First-principles data

* gas-phase dissociative electron attachment e⁻ + BBr3(PMe3) → BBr3⁻ + PMe3: PBE0-D3(BJ)//ωB97X-D3(BJ) (remark: not checked against measurements) 0 K thermochemical threshold energy 0.71 eV
* gas-phase ion-pair formation e⁻ + ZrCl2(OtBu) → ZrCl2⁻ + OtBu⁺ (rearranged) + e⁻: ωB97M-V//ωB97X-D3(BJ) (remark: not checked against measurements) 0 K thermochemical threshold energy 9.67 eV
* the gas-phase dissociative electron attachment e⁻ + AlBr2 → AlBr + Br⁻: ωB97M-V//ωB97X-D3(BJ) (remark: not checked against measurements) 0 K thermochemical threshold energy -1.10 eV
* gas-phase dissociative ionization e⁻ + Mo(allyl)2 → Mo(allyl)⁺ + allyl + 2 e⁻: r²SCAN-D4//ωB97X-D3(BJ) (remark: not checked against measurements; a ground state's spin is unsure) 0 K thermochemical threshold energy 9.12 eV
* Br-atom loss on electron ionization of gaseous NbOBr2 (products: NbOBr⁺ + Br + 2 e⁻): CCSD(T)//ωB97X-D3(BJ) (remark: not checked against measurements; some of this molecule's thresholds have a large triples correction) 0 K thermochemical threshold energy 11.99 eV
* gas-phase dissociative ionization e⁻ + ZrCl3(OMe) → ZrCl2(OMe)⁺ + Cl + 2 e⁻: ωB97M-V//ωB97X-D3(BJ) (remark: not checked against measurements) 0 K thermochemical threshold energy 12.14 eV
* Cl⁻ + SiF2Cl⁺ ion-pair channel of gas-phase SiF2Cl2 under electron impact: ωB97M-V//ωB97X-D3(BJ) (remark: not checked against measurements) 0 K thermochemical threshold energy 9.85 eV
* the gas-phase dissociative electron attachment e⁻ + InMe2(tBu) → InMe(tBu) + CH3⁻: PBE0-D3(BJ)//ωB97X-D3(BJ) (remark: not checked against measurements) 0 K thermochemical threshold energy 2.59 eV
* gas-phase dissociative ionization e⁻ + MgCl(OMe) → Mg(OMe) + Cl⁺ + 2 e⁻: B2GP-PLYP-D3(BJ)//ωB97X-D3(BJ) (remark: not checked against measurements) 0 K thermochemical threshold energy 17.61 eV
* the gas-phase dissociative electron attachment e⁻ + CHF3 → CHF2⁻ + F: ωB97M-V//ωB97X-D3(BJ) (remark: not checked against measurements) 0 K thermochemical threshold energy 4.69 eV
* gas-phase dissociative ionization e⁻ + Si(NMe2)3(OiPr) → Si(NMe2)2(OiPr)⁺ + NMe2 + 2 e⁻: ωB97M-V//ωB97X-D3(BJ) (remark: not checked against measurements) 0 K thermochemical threshold energy 9.44 eV
* gas-phase dissociative electron attachment e⁻ + SiMe3(NH2) → SiMe2(NH2) + CH3⁻: r²SCAN-D4//ωB97X-D3(BJ) (remark: not checked against measurements) 0 K thermochemical threshold energy 3.69 eV
* the gas-phase dissociative ionization e⁻ + GaFCl → GaF + Cl⁺ + 2 e⁻: ωB97M-V//ωB97X-D3(BJ) (remark: not checked against measurements) 0 K thermochemical threshold energy 14.78 eV
* gas-phase DEA pathway of Pt(CO)2(NH3) with Pt(CO)2⁻ as the ionic fragment and NH3 as the neutral fragment: B2GP-PLYP-D3(BJ)//ωB97X-D3(BJ) (remark: not checked against measurements) 0 K thermochemical threshold energy -0.38 eV
* gas-phase DEA pathway of Ta(CF3)Cl4 with TaCl4⁻ as the ionic fragment and CF3 as the neutral fragment: PBE0-D3(BJ)//ωB97X-D3(BJ) (remark: not checked against measurements; a ground state's spin is unsure) 0 K thermochemical threshold energy 0.21 eV
* dissociative ionization of gaseous Sc(SH)2 by electron impact to give Sc(SH) + SH⁺ + 2 e⁻: r²SCAN-D4//ωB97X-D3(BJ) (remark: not checked against measurements; a ground state's spin is unsure) 0 K thermochemical threshold energy 14.22 eV
* dissociative attachment process e + CuFCl → Cl⁻ + CuF in the gas phase: r²SCAN-D4//ωB97X-D3(BJ) (remark: not checked against measurements; an electronic state is unsure) 0 K thermochemical threshold energy -0.19 eV
* gas-phase dissociative electron attachment e⁻ + AlMe2Et → AlMe2⁻ + C2H5: CCSD(T)//ωB97X-D3(BJ) (remark: not checked against measurements) 0 K thermochemical threshold energy 2.32 eV
* the gas-phase dissociative electron attachment e⁻ + nBuSH → CH2CH2SH + C2H5⁻, parent molecule: 1-butanethiol: ωB97M-V//ωB97X-D3(BJ) (remark: not checked against measurements) 0 K thermochemical threshold energy 3.93 eV
* gas-phase dissociative ionization e⁻ + AlH(OMe) → Al(OMe)⁺ + H + 2 e⁻: PBE0-D3(BJ)//ωB97X-D3(BJ) (remark: not checked against measurements) 0 K thermochemical threshold energy 10.15 eV
* the gas-phase ion-pair formation e⁻ + MoCl(PMe3) → MoCl⁻ + PMe3⁺ + e⁻: B2GP-PLYP-D3(BJ)//ωB97X-D3(BJ) (remark: not checked against measurements; a ground state's spin is unsure) 0 K thermochemical threshold energy 8.39 eV
* H-atom loss on electron ionization of gaseous GaH2(OH) (products: GaH(OH)⁺ + H + 2 e⁻): CCSD(T)//ωB97X-D3(BJ) (remark: not checked against measurements) 0 K thermochemical threshold energy 10.66 eV
* electron-impact cracking of BF(NH2)2 gas to BF(NH2)⁺ + NH2 + 2e⁻: CCSD(T)//ωB97X-D3(BJ) (remark: not checked against measurements) 0 K thermochemical threshold energy 12.74 eV
* gas-phase Br⁺ formation via e⁻ + PBr → P + Br⁺ + 2e⁻: B2GP-PLYP-D3(BJ)//ωB97X-D3(BJ) (remark: not checked against measurements) 0 K thermochemical threshold energy 14.37 eV